Calculated properties

C13H14Br2Ti in C2/c
functional: r2SCAN+rVV10
atomic volume: 10.4 Å^3/atom

Ba2Ca2BiSbSe in I4mm
functional: r2SCAN+rVV10
elastic shear modulus: 22.4 GPa
E: 55.5 GPa
Poisson's ratio: 0.24
density ρ: 4.88 g cm⁻³
bulk modulus −V(∂P/∂V): 35.4 GPa
universal elastic anisotropy index: 1.1

Y2RuIrGa in Imm2
functional: DFT-r2SCAN
⟨ε2^inter⟩ (800–2500 nm): 37

Sr2Pd4P3 in I-4m2
functional: DFT-r2SCAN
Vzz at the Sr nucleus: 2.54 ×10²¹ V/m²
EFG asymmetry parameter η at the Sr site: 0.30
Sr quadrupolar coupling constant CQ (absolute value): 18.8 MHz
maximum strontium nuclear quadrupole resonance (NQR) frequency: 3.10 MHz

silver indium tin telluride AgInSnTe4 in I-4
functional: r2SCAN+rVV10 shifted to the HSE06 gap
real part of the refractive index at 589 nm with the electric field perpendicular to c: 4.22
refractive index along the c axis at 589 nm: 4.18

Na4FeSbO6 in C2
functional: DFT-HSE06
magnitude of the largest Fe magnetic moment within atomic spheres: 4.07 μ_B
magnitude of the largest O magnetic moment within atomic spheres: 0.10 μ_B

lanthanum tantalum silicide LaTaSi3 in P6_3/mmc
functional: DFT-r2SCAN
ρλ product along the least favorable axis: 25.0 ×10⁻¹⁶ Ω m²

Sc2GeN in R-3m
functional: DFT-r2SCAN
remark: metallic, and in good metals electrons carry most of the heat
K/μ: 1.59
longitudinal sound velocity: 7.07 km/s
sound velocity vT (shear mode): 4.13 km/s
Debye-averaged speed of sound: 4.58 km/s
Debye temperature: 549 K
minimum lattice contribution to the thermal conductivity: 1.4 W/mK

Y2PtAl6Si4 in R-3m
functional: DFT-r2SCAN
total DOS at the Fermi energy calculated with SOC: 0.21 per eV per atom
SOC-corrected cohesive energy: 4.69 eV atom⁻¹

Fe5Ni4Cu in P-1
functional: DFT-r2SCAN
mean Bader effective charge QB of Fe: 0.28 e
mean Bader effective charge QB of Ni: -0.32 e
mean Bader effective charge QB of Cu: -0.16 e

Na2ZnSi2O6 in C2/c
functional: DFT-r2SCAN
formation energy per atom: -2.53 eV atom⁻¹

calcium lanthanum vanadium nitride Ca2LaVN4 in Pmn2_1
functional: DFT-r2SCAN
C44: 54.5 GPa
C55: 52.3 GPa
C66: 0.5 GPa